First-principles data

Ta2CrFeRu2 in C2/m | PBEsol | mean nearest-neighbour (NN) distance of iron for a coordination number of 12 2.674 angstrom | mean nearest-neighbour (NN) distance of ruthenium for a coordination number of 12 2.676 angstrom
Fe₂CuCo₂Pt₄ intermetallic in C2/m | r2SCAN | mean nearest-neighbour (NN) distance of iron for a coordination number of 12 2.643 angstrom | mean nearest-neighbour (NN) distance of copper for a coordination number of 12 2.697 angstrom
FePd₄Ni₇ intermetallic in P2/m | PBEsol | mean nearest-neighbour (NN) distance of iron for a coordination number of 12 2.579 angstrom | mean nearest-neighbour (NN) distance of palladium for a coordination number of 12 2.599 angstrom
FeCoPt₆Cu₈ intermetallic in P1̄ | r2SCAN | mean nearest-neighbour (NN) distance of iron for a coordination number of 12 2.637 angstrom
MnFe₃Pt₄Ni₅ intermetallic in Cm | r2SCAN | mean nearest-neighbour (NN) distance of iron for a coordination number of 12 2.620 angstrom | mean nearest-neighbour (NN) distance of manganese for a coordination number of 12 2.640 angstrom
Ta₆MnFeIr₈ intermetallic in Immm | r2SCAN | mean nearest-neighbour (NN) distance of iron for a coordination number of 12 2.763 angstrom
FeRu₂Co₅Ni₂ intermetallic in Cm | PBEsol | mean nearest-neighbour (NN) distance of iron for a coordination number of 12 2.496 angstrom | mean nearest-neighbour (NN) distance of ruthenium for a coordination number of 12 2.508 angstrom
MnFePt6Ni in Fmm2 | PBEsol | mean nearest-neighbour (NN) distance of iron for a coordination number of 12 2.659 angstrom